Computed values

r²SCAN predicts that amorphous Ge₀.₂₅Sb₀.₂₁Se₀.₅₄ (remark: a learned potential made the glass) has a static dielectric constant of 21.350.
r²SCAN gives amorphous Ge28Se46Te26 (remark: a learned potential made the glass) a static dielectric constant of 13.258.
r²SCAN predicts that amorphous Zr₀.₄₃Ba₀.₂₉Ta₀.₂₃Al₀.₀₅O₁.₈ (remark: a learned potential made the glass) has a static dielectric constant of 17.242.
r²SCAN predicts that amorphous Zn₀.₅₄Mg₀.₁₇In₀.₁₅W₀.₁₄O₁.₃₅₅ (remark: a learned potential made the glass) has a static dielectric constant of 15.743.
r²SCAN predicts that amorphous Si₀.₅₂Al₀.₂₅B₀.₂₃O₁.₇₆ (remark: a learned potential made the glass) has a static dielectric constant of 4.340.
r²SCAN gives amorphous Si₀.₆₃C₀.₂₈N₀.₀₉ (ρ = 2.342 g/cm³) (remark: a learned potential made the glass) a static dielectric constant of 12.491.
r²SCAN predicts that amorphous Zr₀.₆₉Al₀.₁₉Hf₀.₀₆Y₀.₀₆O₁.₈₇₅ (remark: a learned potential made the glass) has a static dielectric constant of 20.646.
r2SCAN+rVV10 predicts that amorphous Sn₀.₀₈Sb₀.₂₇Se₀.₆₅ (remark: a learned potential made the glass) has a static dielectric constant of 23.6.
r²SCAN gives amorphous La95Hf5 oxide (remark: a learned potential made the glass) a static dielectric constant of 29.281.
r²SCAN gives amorphous In63Sn20Ga17 oxide (remark: a learned potential made the glass) a static dielectric constant of 15.892.
r²SCAN gives amorphous Si₀.₅₉P₀.₂₄Sr₀.₁₇O₁.₉₅ (remark: a learned potential made the glass) a static dielectric constant of 5.352.
r²SCAN predicts that amorphous Zr52Y48 oxide (remark: a learned potential made the glass) has a static dielectric constant of 20.060.